Simulation summary

When the Ta_{Ti} defect (site 3 of 3) in Be₄HfTi₃Si₄ (P2/m) (1 in 6) is calculated with GGA-PBEsol, the unit cell dimension a is 6.343 Å, the b-axis length is 3.663 Å, the lattice parameter c is 6.615 Å, the average of the 12 shortest interatomic distances from the doping site is 2.671 Å and the relative change in volume per atom is 0.224 %.
We ran GGA-PBEsol on a 2D sheet of ScNbN₂Br₂ (remark: doubtful) and found that its electron affinity is 6.1 eV.
When Zn4Se2TeS (I-42m) is calculated with r2SCAN+rVV10, the calculated E_gap is 1.9 eV.
When lautite (CuAsS) is calculated with r²SCAN, the mean density of states in a window of roughly ±0.4 eV centred on EF is 0.080 states/eV per atom.